Task: estimate the CHGNet 0.3.0 (machine-learned potential) result for KGaGeO4 (space group I-4) (-1% uniaxial strain along [110]).
Answer: E_strained − E_unstrained 0.235 meV per atom and longitudinal stress in uniaxial tension (+) or compression (−) -0.441 GPa

Task: estimate the r²SCAN result for InTi4SiC2 (space group P-6m2).
Answer: elastic stiffness constant C33 299.4 GPa, elastic stiffness constant C44 115.5 GPa, isotropic Poisson ratio (VRH) 0.199, longitudinal wave speed cL in a polycrystal 7.576 km s⁻¹, vt (polycrystal) 4.643 km s⁻¹ and θD from elastic constants 634.1 K

Task: estimate the RPA@r²SCAN result for PtNiNb6 (space group Pm-3).
Answer: ΔEf -0.24 eV atom⁻¹

Task: estimate the PBEsol result for ordered K0.25Na0.75I (space group Cmmm).
Answer: ΔEf -1.45 eV atom⁻¹